First-principles data

orthorhombic KBaSr₂Ca₄Nb₈O₂₄ (space group Pmmm)
functional: r2SCAN, from the optical spectrum
free-carrier plasma frequency ωp: 4.33 eV

monoclinic magnesium titanium nitride (MgTi₅N₆) (space group C2/m)
functional: r2SCAN, from the optical spectrum
free-carrier plasma frequency ωp: 5.18 eV

MgTaN2 (space group I41/amd)
functional: r2SCAN, from the optical spectrum
free-carrier plasma frequency ωp: 5.55 eV

orthorhombic Y₅Pt₂In₄ intermetallic (space group Pbam)
functional: r2SCAN, from the optical spectrum
free-carrier plasma frequency ωp: 3.01 eV

orthorhombic barium niobium oxide (BaNb₃O₈) (space group Amm2)
functional: r2SCAN, from the optical spectrum
free-carrier plasma frequency ωp: 2.42 eV

hexagonal Rh₂Ir intermetallic (space group P6₃/mmc)
functional: r2SCAN, from the optical spectrum
free-carrier plasma frequency ωp: 7.83 eV

tetragonal strontium platinum aluminum arsenide (Sr₂Pt₇AlAs₃) (space group I4̄m2)
functional: r2SCAN, from the optical spectrum
free-carrier plasma frequency ωp: 2.38 eV

rhombohedral Rb₃C₆F₂ (space group R3̄m)
functional: r2SCAN, from the optical spectrum
free-carrier plasma frequency ωp: 3.47 eV